Computed values

According to HSE06@PBE, hafnium silicate in #115 has a calculated bandgap energy of 3.8 eV. In the lab, HfSiO4 (amorphous) shows a band gap of 6.0 eV.